Computed values

## low-cristobalite SiO2(101) with 4.9 single silanol groups per square nanometre, reaction O-Co(C5H5)* + NH3 → O-Co(NH2)* + CpH (co-reactant's ligand exchange; following O-H* + CoCp2 → O-Co(C5H5)* + CpH; the grafted Co is bonded to one O and one OH of the surface), A = 1.63 nm² per surface cell
transition-state theory on HSE06-D3(BJ)//r2SCAN+rVV10 results
remark: r2SCAN+rVV10 missed its lab check on barriers; a spin crossing wasn't calculated; its electronic state is in doubt; the products lie above the transition state; the reference surface isn't in its lowest form
decadic logarithm of the rate per available site in 1/s, from the gas phase over the barrier, at 1 Torr and 300 °C: -5.9
decadic logarithm of the rate per available site in 1/s, from the gas phase over the barrier, at 1 Torr and 400 °C: -5.0